Calculated properties

At the r²SCAN+D4 level, Ta2Mo2O11 in R-3m shows a lowest optical vibration at Γ of -16 cm⁻¹ and a highest vibration at Γ, with the longitudinal shift of 1060 cm⁻¹.
At the r2SCAN level, Nd2MnRhO6 in P2_1/c shows a lowest optical vibration at Γ of 93 cm⁻¹.
At the r2SCAN level, MnZr15O32 in P1 shows a lowest optical vibration at Γ of 96 cm⁻¹.
At the r²SCAN0 level, Ca16Zr15TiO48 in P-1 shows a lowest optical vibration at Γ of 71 cm⁻¹ and a highest vibration at Γ, without the longitudinal shift of 804 cm⁻¹.
At the r²SCAN+rVV10 level, AgGa2AsSe2 in I-4m2 shows a lowest optical vibration at Γ of 33 cm⁻¹ and a highest vibration at Γ, with the longitudinal shift of 288 cm⁻¹.
According to r²SCAN+U, NiAsO3 in P-31m has a lowest optical vibration at Γ of 153 cm⁻¹.
According to r2SCAN, Ac3CoO6 in Cmc2_1 has a lowest optical vibration at Γ of 55 cm⁻¹.
According to r²SCAN+D4, Hg2SiO4 in Pbcn has a lowest optical vibration at Γ of 40 cm⁻¹, a highest vibration at Γ, with the longitudinal shift of 980 cm⁻¹ and a static permittivity across the layers of 8.18.
At the r²SCAN+rVV10 level, dehydroxylated pyrophyllite (Al2Si4O11) in P-1 shows a lowest optical vibration at Γ of 79 cm⁻¹, a highest vibration at Γ, with the longitudinal shift of 1253 cm⁻¹ and a static permittivity across the layers of 4.58.